Computed values

crystal  symmetry  system  theory  maximum first-shell N–neighbour separation r_max [angstrom]  out-of-plane strain normal to (010) [%]
MoN4Ti4V3  Pmm2  +1.5% biaxial strain in the (010) plane  PBEsol  2.082  -0.706
orthorhombic GeN2Zn  -  -1.2% biaxial strain in the (010) plane  PBE  2.064  0.839